First-principles data

Within PBE0-D3(BJ)//ωB97X-D3(BJ), gaseous SiF2(SMe) (name: difluoro(methanethiolato)silicon) (remark: not checked against measurements) is found to have a VIE of 8.85 eV, an AIE of 7.62 eV, a vertical electron affinity (VEA) of 1.28 eV, an electron affinity E(optimized neutral) − E(optimized anion) of 2.08 eV and a VDE of the anion of 2.80 eV.